Computed values

HSE06 (partly with r²SCAN force constants) + T-matrix and Boltzmann transport run on zinc-blende ZnSe in F-43m, aluminum on the zinc site, defects of charge +1 at 1 × 10²⁰ cm⁻³, no scattering by free electrons or holes (remark: the same calculation in r2SCAN missed its lab check on dopants that give free carriers; the defect's scattering is probably a little low) finished: lattice thermal conductivity at 300 K (with only the defect's force-constant change) = 16.0 W/(m K)
PBEsol (partly with r²SCAN force constants) + T-matrix and Boltzmann transport run on AlSb in F-43m, carbon on the aluminum site, defects of charge -1 at 1 × 10²⁰ cm⁻³, no scattering by free electrons or holes (remark: the same calculation in r2SCAN missed its lab check on dopants that give free carriers; from a small supercell, whose images affect the defect strongly) finished: lattice thermal conductivity at 300 K (with only the defect's mass change) = 39.7 W/(m K)
PBEsol (partly with r²SCAN force constants) + T-matrix and Boltzmann transport run on ZnInGaO4 in R3m, beryllium on the indium site, ordered structure, charge state -1, off-center Be, free-carrier scattering neglected, defect concentration 1 × 10²⁰ cm⁻³ (remark: the same calculation in r2SCAN missed its lab check on dopants that give free carriers; the defect's scattering is probably a little low; the real, disordered material conducts heat much less well) finished: lattice thermal conductivity at 300 K (along c) = 14.8 W/(m K)
HSE06 (partly with r²SCAN force constants) + T-matrix and Boltzmann transport run on c-In2O3, zinc on the indium site, C2-symmetric In site, neutral, 1 unpaired electron, 1×10²⁰ defects cm⁻³ (remark: the same calculation in r2SCAN missed its lab check; leaves out scattering by the defect's spin or reorientation; the change in the bonds probably reaches beyond the atoms calculated) finished: lattice thermal conductivity at 300 K (free paths limited by boundaries to 20 nm) = 3.33 W/(m K), lattice thermal conductivity at 300 K (free paths limited by boundaries to 100 nm) = 5.14 W/(m K), lattice thermal conductivity at 300 K (free paths limited by boundaries to 1000 nm) = 8.26 W/(m K)
HSE06 (partly with r²SCAN force constants) + T-matrix and Boltzmann transport run on wurtzite GaN in P63mc, copper on the gallium site, charge state 0, 2 unpaired spins, defect concentration 1e20 cm⁻³ (remark: the same calculation in r2SCAN missed its lab check; leaves out scattering by the defect's spin or reorientation; rough, as its electronic state depends on the k-points) finished: lattice thermal conductivity at 300 K (perpendicular to c) = 109 W/(m K), lattice thermal conductivity at 300 K (along c) = 107 W/(m K)
PBEsol (partly with r²SCAN force constants) + T-matrix and Boltzmann transport run on zinc-blende InP in F-43m, Cl on P's site, neutral, Cl relaxed off the site, like an interstitial beside a vacancy (remark: the same calculation in r2SCAN missed its lab check; rough, as it's largely extrapolated to long waves; rough, as an atom is too loosely held to be harmonic) finished: lattice thermal conductivity at 300 K (1e21 defects/cm³) = 4.00 W/(m K)
PBEsol (partly with r²SCAN force constants) + T-matrix and Boltzmann transport run on wurtzite InN in P63mc, tantalum on the indium site, defects of charge +2 at 1 × 10²⁰ cm⁻³, no scattering by free electrons or holes (remark: the same calculation in r2SCAN missed its lab check on dopants that give free carriers; the defect's scattering is probably a little low; from a small supercell, whose images affect the defect strongly; the host's gap nearly or wholly closes in this functional) finished: lattice thermal conductivity at 300 K (perpendicular to c) = 66.3 W/(m K), lattice thermal conductivity at 300 K (along c) = 69.4 W/(m K)
HSE06 (partly with r²SCAN force constants) + T-matrix and Boltzmann transport run on alpha-Al2O3 in R-3c, hydrogen on the oxygen site, q = -2, S = 1/2, H displaced into an interstitial-vacancy-like configuration, defect density 1e20 cm⁻³, without electron-phonon scattering, isotropic average (remark: the same calculation in r2SCAN missed its lab check on dopants that give free carriers; the defect's scattering is probably a little low; leaves out scattering by the defect's spin or reorientation) finished: lattice thermal conductivity at 300 K (with only the defect's force-constant change) = 23.9 W/(m K)
PBEsol (partly with r²SCAN force constants) + T-matrix and Boltzmann transport run on monoclinic Ga2O3, nickel interstitial defect, defects with charge +2 and 2 unpaired electrons, no phonon scattering by free carriers, mean over crystal directions (remark: the same calculation in r2SCAN missed its lab check on dopants that give free carriers; the defect's scattering is probably a little low; leaves out scattering by the defect's spin or reorientation) finished: lattice thermal conductivity at 300 K (1e17 defects/cm³) = 17.0 W/(m K), lattice thermal conductivity at 300 K (1e18 defects/cm³) = 16.9 W/(m K), lattice thermal conductivity at 300 K (1e19 defects/cm³) = 16.3 W/(m K), lattice thermal conductivity at 300 K (1e20 defects/cm³) = 12.8 W/(m K), lattice thermal conductivity at 300 K (1e21 defects/cm³) = 6.82 W/(m K)
HSE06 (partly with r²SCAN force constants) + T-matrix and Boltzmann transport run on 4H-SiC, tungsten on the carbon site, 4H polytype, C(h) site, +3 charge state, 1 unpaired electron, off-site W akin to an interstitial adjacent to a vacancy, 1×10^20 cm⁻³ defects, no phonon–carrier scattering, directional average (remark: the same calculation in r2SCAN missed its lab check on dopants that give free carriers; leaves out scattering by the defect's spin or reorientation; from a small supercell, whose images affect the defect strongly) finished: lattice thermal conductivity at 300 K (with only the defect's mass change) = 138 W/(m K)
HSE06 (partly with r²SCAN force constants) + T-matrix and Boltzmann transport run on wurtzite AlN in P63mc, arsenic interstitial defect, neutral defect, S = 1/2, directionally averaged (remark: the same calculation in r2SCAN missed its lab check; leaves out scattering by the defect's spin or reorientation; rough, as it's largely extrapolated to long waves) finished: lattice thermal conductivity at 300 K (1e21 defects/cm³) = 29.9 W/(m K)
PBEsol (partly with r²SCAN force constants) + T-matrix and Boltzmann transport run on ZB InAs, manganese on the indium site, charge state -1, 5 unpaired electrons, free-carrier scattering neglected, defect concentration 1 × 10²⁰ cm⁻³ (remark: the same calculation in r2SCAN missed its lab check on dopants that give free carriers; leaves out scattering by the defect's spin or reorientation; the change in the bonds probably reaches beyond the atoms calculated; the host's gap nearly or wholly closes in this functional) finished: lattice thermal conductivity at 300 K (with only the defect's mass change) = 18.1 W/(m K)